Compound & System & Theory & Remark & Result \\
\hline
aluminum nitride AlN & Al-site Ca paired with Al-site Ca (CaAl–CaAl), charge 0, spin 1, about C1 symmetry, nucleus: Al with 4 N at 1.85 to 1.95 Å, 4.93 Å from the atom with the most spin & HSE06 & - & ²⁷Al quadrupolar coupling constant 9.94 MHz; electric field gradient asymmetry parameter 0.43; Voronoi atomic spin population ρ -0.001 electrons; l = 0 projected spin population in the atom's PAW sphere -0.002 electrons; p contribution to the site's PAW-sphere spin magnetisation -0.005 electrons; d contribution to the site's PAW-sphere spin magnetisation 0.003 electrons \\
theta-Al2O3 & Al-site Ga paired with Al-site Hf (GaAl–HfAl), charge 0, spin 1/2, on the Al site with 4 O at a mean 1.77 Å and the Al site with 6 O at a mean 1.93 Å, about C1 symmetry, nucleus: Al with 6 O at 1.83 to 2.00 Å, 3.06 Å from the atom with the most spin & r2SCAN on HSE06 geometries & this charge is never the stable one & ²⁷Al quadrupolar coupling constant -3.79 MHz; Voronoi atomic spin population ρ 0.009 electrons \\